AlN(0001) with 0.75 ML NH2 + 0.25 ML NH3 on the surface Al atoms, reaction N-H* + HfCp2Cl2 → N-Hf(C5H5)Cl2* + CpH (with that N pulled off the surface, so that the unit has no bond to the surface; HfCp2Cl2 = dichlorobis(cyclopentadienyl)hafnium), 1.00 nm² supercell, gas pressure 10 Pa
functional: transition-state theory on ωB97M-V//r²SCAN+rVV10
remark: r2SCAN+rVV10 missed its lab check on sticking probabilities; a higher saddle may lie on the way; a lower path may exist; the polar slab has an unscreened field; with estimated vibrations
lg(k/s⁻¹) for the reaction starting from the adsorbed state, 250 °C: -17.8

aqueous conversion of [Sn(C3H2O4)(OH)2(H2O)2] (octahedral, singlet, ligand bound by 2 carboxyl O) to [Sn(C3H3O4)(OH)3(H2O)2] (octahedral, singlet, ligand bound by 1 carboxyl O, protonated at carboxyl O), balanced by liquid water; ligand, in any protonation state: malonate
functional: ωB97M-V/SMD//B3LYP-D4 with 12 explicit outer waters and a learned potential's vibrations
remark: not checked against measurements; unsure by about 10 kJ/mol
standard free energy change ΔG° at 25 °C: 12.0 kJ mol⁻¹

Sn-substituted 3C-SiC (F-43m, 0.926% of the C sublattice, dopant concentration 4.5×10²⁰ cm⁻³), periodically repeated neutral dopants, lattice constants fixed at the undoped r2SCAN values, no SOC
functional: TASK on r²SCAN geometries
remark: not checked against measurements
shift of the valence band maximum on doping, referenced to the host atomic cores: -0.084 eV
fraction of spectral weight preserved at the valence band edge: 85 %
Sn contribution to the valence band maximum: 1.2 %
ΔE_CBM (doped minus undoped, host cores aligned): -0.014 eV
spectral weight retained by the conduction band edge: 98 %
Sn contribution to the conduction band minimum: 1.3 %

solid Co(C12H20P)(acac) (C12H20P has SMILES CC(C)(C)c1ccc(C(C)(C)C)[p-]1), molecular crystal, space group P-1, Z = 2 in the primitive cell
functional: r²SCAN-D4//rev-vdW-DF2
remark: the same calculation in rev-vdW-DF2 missed its lab check on differences between like compounds
static-lattice sublimation energy: 116.1 kJ mol⁻¹
estimated sublimation enthalpy ΔH_sub at 298 K (static ΔE_sub − 2RT): 111.2 kJ mol⁻¹
dispersion component (D4) of the static energy of sublimation: 77.8 kJ mol⁻¹

Al0.67Sc0.33N:Mg,O (layered hexagonal, planarity enforced, Mg = 2.08% of cations, O = 2.08% of anions), no applied stress, one SQS realization with cell contents Al31Sc16MgN47O
functional: PBEsol
remark: the same calculation in HSE06 missed its lab check
calculated Eg (counting any defect levels): 1.63 eV

complex of one gallium vacancy and one oxygen atom substituting for nitrogen at the (10-10)-oriented 180° domain wall of wurtzite GaN, IDB* zigzag boundary, defect charge q = -2, at (0.333, 0.667, 0) and (0.333, 0.667, -0.5) in units of the non-polar parent's lattice vectors, sheet density of one defect per 99 Å², wall translated with a flat profile
functional: LDA on r²SCAN+rVV10 geometries
remark: not checked against measurements
domain-wall motion barrier without the defect, for the same wall area: 3.459 eV

a free-standing (110) film of 8 cation layers cut from monoclinic (P21/c) Hf0.5Zr0.5O2, Hf and Zr in alternate planes, with 1 H2O taken up on each face per 38 Å² cell
functional: r²SCAN on r²SCAN+rVV10 geometries
remark: not checked against measurements
formation energy relative to monoclinic P21/c bulk and gas-phase H2O at 0 K: 233.3 meV per cation
energy of the parent bulk crystal relative to the bulk monoclinic (P21/c) phase: 0.3 meV per cation

zinc-blende GeSi (F-43m), La on Ge's site, ordered model, charge -1, La relaxed off the site, like an interstitial beside a vacancy
functional: r²SCAN
remark: rough, as an atom is too loosely held to be harmonic
smallest eigenvalue of the on-site force-constant matrix of La: 4.5 eV/Å²
intermediate principal value of the onsite force-constant tensor Φii of the lanthanum atom: 5.5 eV/Å²
La self-force constant along the stiffest principal axis: 12.8 eV/Å²

V_O near an interface of HfO2/SiO2/Si(001), 0.1 Å into the amorphous HfO2 from interface 2, the first interface of SiO2 with HfO2, at a site bonded to 2 Hf + 1 Si, Fermi level at the VBM of Si, against O2 molecules
functional: HISS
remark: one site in one model; not converged with the cell's size; not checked against measurements
E_f (q = -1): 7.74 eV

Cl monomer on Cu(100)
functional: transition-state theory on r²SCAN+rVV10
remark: this method missed its lab check on barriers
adatom hop rate per path along the easy diffusion direction at 25 °C: 1.1e+10 s⁻¹
adatom hop rate per path along the easy diffusion direction at 100 °C: 2.8e+10 s⁻¹

amorphous Ga2O3, H atom (of a hydroxyl; nearest O at 1.008 and 1.52 Å; its O has Ga at 1.85 Å (which has 4 O), Ga at 1.94 Å (5 O)) at interstitial H (charge +1; as a hydroxyl; nearest metals Ga at 2.2 Å, Ga at 2.3 Å, Ga at 2.6 Å, Ga at 2.9 Å and Ga at 2.9 Å)
functional: r²SCAN
remark: such values missed their lab check, which had only other elements; a learned potential made the glass; includes a lasting rearrangement of the glass
quadrupolar coupling C_Q(²H): 0.172 MHz
electric field gradient asymmetry parameter: 0.10

a shorted capacitor of wurtzite Al0.67Sc0.33N (0001) between Pt(111) electrodes, 8 cation planes thick, ordered alloy with zigzag chains of the rarer cation, fcc Pt strained to fit the film, abrupt single-domain model, with 1/3 N added for each outermost cation at its top interface, at the bottom electrode
functional: RPBE on r²SCAN+rVV10 geometries
remark: the same calculation in r2SCAN+rVV10 missed its lab check; includes any change in the interface's bonding
electron barrier change ΔΦn upon polarization switching (away from the electrode minus toward it): -0.29 eV

Si(100) (2×1) reconstructed surface with every dimer atom capped by one H, reaction SiCl4 → SiCl3* + Cl* (opening one of the surface's Si-Si bonds), 1.18 nm² supercell, gas pressure 10 Pa
functional: transition-state theory on rev-vdW-DF2//r²SCAN+rVV10
remark: this method missed its lab check on sticking probabilities; other bonds change too; with estimated vibrations
log10 of the site-normalised net rate (s⁻¹) at 150 °C, parallel reactions not considered: -19.9
log10 of the site-normalised net rate (s⁻¹) at 250 °C, parallel reactions not considered: -16.1
log10 of the site-normalised net rate (s⁻¹) at 350 °C, parallel reactions not considered: -13.4
log10 of the site-normalised net rate (s⁻¹) at 450 °C, parallel reactions not considered: -11.7

amorphous SiO2 with 4.1 OH per 100 Å² of surface, C6H6 adsorbed, 1.45 nm² supercell, gas pressure 10 Pa
functional: transition-state theory on r²SCAN+rVV10
remark: not checked against measurements; one patch of a glass that a learned potential made; the slab has a lower form
log10 of the fractional coverage of physisorbed or chemisorbed intact molecules in equilibrium with the gas at 250 °C, not counting reactions: -5.4

Re2P (Pnma, No. 62), geometry optimized at the r²SCAN level, axis convention b < a < c
functional: HSE06
areal ballistic conductance for transport normal to the (111) plane: 0.549 ×10¹⁵ S/m²

diffusion of the Co self-interstitial along the Σ9 (221)[1-10] symmetric tilt grain boundary in fluorite CoSi2
functional: PBEsol
remark: not checked against measurements
migration energy along [1-10]: 1.59 eV
migration energy along [11-4]: 1.95 eV
minimum migration barrier over directions, relative to the bulk value: -0.99 eV
migration barrier in the easiest direction minus the bulk's, plus the segregation energy: -1.05 eV

rhombohedral NbLiO3 (R3c, No. 161), La_Nb
functional: r²SCAN
nearest-neighbour La–O distance, charge state +4: 2.23 Å
lanthanum displacement from the lattice site in the +4 charge state: 0.43 Å
nearest-neighbour La–O distance, charge state +2: 2.23 Å
lanthanum displacement from the lattice site in the +2 charge state: 0.26 Å
nearest-neighbour La–O distance, charge state -2: 2.23 Å
lanthanum displacement from the lattice site in the -2 charge state: 0.19 Å

Ru in place of one Si atom 3.5 Å below the Ni-terminated δ-Ni2Si(100) surface, axes b < a < c
functional: rev-vdW-DF2
remark: metastable, as a structure with a displaced host atom lies lower
signed vertical distance of Ru above the clean slab's top atoms: -3.76 Å
Δr(Ru) relative to the lattice site: 0.24 Å
shortest Ru–Ni distance: 2.40 Å
shortest Ru–Si distance: 2.77 Å
net charge on ruthenium (Bader partitioning): -0.09 e
Δr_max (host atoms): 0.22 Å

TiAl3 (I4/mmm), interstitial C, most stable site, C next to 4 Al and 2 Ti, C taken from CH4 with release of H2
functional: RPBE on rescaled r²SCAN geometries
remark: not checked against measurements
E_sol (no ZPE): 1.87 eV
heat of solution with the ZPE correction calculated in r2SCAN: 1.34 eV

F_O in amorphous Ga-Zn oxide (Ga:Zn = 1:2), O site with d(O–Ga) = 1.92 Å and d(O–Zn) = 1.96, 1.99, 2.09 Å in the defect-free cell
functional: HISS
remark: a learned potential made the glass; not checked against measurements; one site in one model; includes a lasting rearrangement of the glass
V_O filling energy per ½F2 (charge 0 vacant, +1 occupied, εF at the CBM, negative if energy is released): -3.76 eV
V_O filling energy per ½F2 (charge +2 vacant, +1 occupied, εF at the CBM, negative if energy is released): -5.20 eV

IrMg3 (P6_3cm, No. 185), structure optimized with r2SCAN
functional: r²SCAN + Boltzmann transport with a constant mean free path
remark: not checked against measurements
three-axis average of the transverse orbital MR at a field-mean free path product of 100 T nm: 8.4 %
three-axis average of the transverse orbital MR at a field-mean free path product of 1000 T nm: 110 %
relative resistivity change from orbital motion in a longitudinal magnetic field, averaged over three axes at Bℓ = 100 T nm: 3.3 %
relative resistivity change from orbital motion in a longitudinal magnetic field, averaged over three axes at Bℓ = 1000 T nm: 33 %

Ti(NH3)Cl4 adsorbed on N/Ti-terminated TiN(100)
functional: rev-vdW-DF2
closest Ti(ads)–N(surf) contact: 2.05 Å
minimum Ti-Ti bond length between adsorbate and surface: 3.06 Å
closest Cl(ads)–Ti(surf) contact: 2.49 Å
d_Ti–Cl of the adsorbed species: 2.42 Å
d_Ti–N of the adsorbed species: 2.29 Å
d_N–H of the adsorbed species: 1.02 Å

Ru(EtCp)2 adsorbed on Ru(0001) precovered with 5.0 O per nm², slab cell with a surface area of 1.59 nm²
functional: rev-vdW-DF2
remark: this method missed its lab check on clean surfaces
E_ads (negative if bound): -1.45 eV
change in E_ads with respect to the pristine surface (positive = less strongly bound): 0.01 eV

PdAl2 (Fm-3m)
functional: r²SCAN
remark: not checked against measurements
SF,open/SF,total: 85 %
closed hole pockets, proportion of FS area: 15 %

clean Si-terminated WSi2(101) surface (C11b), termination whose next layer down is (W) at a depth of 0.99 Å, minimal surface unit cell
functional: r²SCAN
surface interlayer relaxation Δd12/d0 (negative for contraction): -3.9 %

non-crystalline In-Ga oxide of metal composition In:Ga = 1:1, Ga atom (bonded to 6 O; 3.22 Å from the defect) at an O vacancy (charge +2; the missing O was bonded to 1 In and 2 Ga; nearest metals Ga at 1.8 Å, In at 2.3 Å, Ga at 2.7 Å, Ga at 2.8 Å and In at 3.2 Å)
functional: LAK on r²SCAN geometries
remark: such values missed their lab check; a learned potential made the glass; includes a lasting rearrangement of the glass
⁷¹Ga NMR quadrupolar coupling parameter C_Q: -11.1 MHz

bare W(110), Cl atom (bonded to 3 W of the surface) of reacted AlMe2Cl (split into C2H6Al (on W) and Cl (on W)), coverage 0.88 per nm²
functional: PBEsol ΔSCF on r²SCAN+rVV10 geometries
remark: not checked against measurements; other products may be lower
core-level Cl 2p3/2 binding-energy shift (relative to Cl bonded to Al in gaseous AlMe2Cl, after adding the adsorbate-free surface's work function): -0.72 eV

the reaction N2H4* → 2 NH2* on Rh(111) precovered with 4.0 NH per nm², 1.01 nm² cell
functional: harmonic transition-state theory on optB88-vdW//rev-vdW-DF2
remark: the same calculation in rev-vdW-DF2 missed its lab check on clean surfaces' barriers; any barrier to entering the layer is left out
log10 of the unblocked reaction probability per gas-surface encounter at 300 °C (no blocking by the layer): 0.0

H atom elimination from NiH2 upon gas-phase electron capture to leave the NiH⁻ anion
functional: r²SCAN-D4//ωB97X-D3(BJ)
remark: not checked against measurements; a ground state's spin is unsure
thermochemical threshold Eth(0 K): 1.61 eV

aqueous-phase reaction of H2O with SiH2(OH)-Si(OH)3 (Si cluster model) that breaks the Si-Si bond, model with 3 extra explicit waters, reacting associatively in pure water
functional: ωB97M-V/SMD//B3LYP-D4
remark: this method missed its lab check
ΔEel(separated reactants → reactant complex): -51.5 kJ mol⁻¹
electronic energy of TS1 (Si–O bond formation and H transfer) relative to the separated reactants: 27.4 kJ mol⁻¹
electronic energy of the first intermediate (adduct) relative to the separated reactants: 24.9 kJ mol⁻¹
electronic energy of TS2 (Si–Si bond cleavage) relative to separated reactants: 51.6 kJ mol⁻¹
ΔE_elec of INT2 (bond broken, new group on the center) vs. separated reactants: 12.7 kJ mol⁻¹
third transition-state electronic energy for 3 hydrogen transfers, referenced to infinitely separated reactants: 35.7 kJ mol⁻¹

N on O's site in amorphous In-Ga-Zn oxide (In:Ga:Zn = 3:1:1), at an O site originally bonded to Zn at 2.07 Å, In at 2.12 Å, In at 2.16 Å, In at 2.22 Å
functional: HISS
remark: a learned potential made the glass; not checked against measurements, and a related check on crystals missed; a single hole may be bound too weakly; one site in one model
effective correlation energy U_eff: -0.47 eV

wurtzite ZnO alloyed with Cd at 25% of the cation sites, (0001) film, εxx = εyy = +3%, single SQS cell (Zn36Cd12O48)
functional: r²SCAN+rVV10
remark: not checked against measurements
electromechanical coupling factor kt²: 23.7 %